Computed values

Compound & Space group & System & Theory & Remark & Result \\
\hline
FeCo₃Ni₈ & #162 & (101̄0) surface, 11.0 Å thick film & HSEsol & doubtful: the cells may be in different spin or electronic states, so their differences needn't come from the stated change & D(E) averaged from about 0.2 eV below to about 0.2 eV above E_F 0.249 states/eV per atom; spin polarization near E_F -29.89 %; maximum local spin moment 3.392 μ_B \\
Nb₅Ge & #65 & (0 1 0) surface, 6.8 Å thick film & HSE06 & - & D(E) averaged from about 0.2 eV below to about 0.2 eV above E_F 0.840 states/eV per atom \\
Ta4W3 & Cm & (010) surface, 6.4 Å film & HSEsol & - & D(E) averaged from about 0.2 eV below to about 0.2 eV above E_F 0.757 states/eV per atom \\
GdPt₂Si₂ & #129 & (1 0 0) surface, 4.2 Å thick film & PBEsol & - & D(E) averaged from about 0.2 eV below to about 0.2 eV above E_F 0.719 states/eV per atom; spin polarization near E_F -15.99 %; maximum local spin moment 6.932 μ_B \\
TaPtS₂Se₂ & #8 & nanosheet, 4-layer stack & r2SCAN+D3(BJ) & - & D(E) averaged from about 0.2 eV below to about 0.2 eV above E_F 0.576 states/eV per atom \\
NaO₃ & #44 & (0 1 0) surface, 10.8 Å thick film & PBEsol & - & D(E) averaged from about 0.2 eV below to about 0.2 eV above E_F 0.368 states/eV per atom \\
GdPt₂In & - & (101̄0)-oriented slab, thickness of about 8 Å, with substitution of the outermost Gd by Y & HSE06 & doubtful & D(E) averaged from about 0.2 eV below to about 0.2 eV above E_F 0.426 states/eV per atom \\
PdZn₅ & - & (010)-oriented slab, thickness of about 12 Å, with substitution of the outermost Zn by Mg & HSE06 & doubtful & D(E) averaged from about 0.2 eV below to about 0.2 eV above E_F 0.242 states/eV per atom \\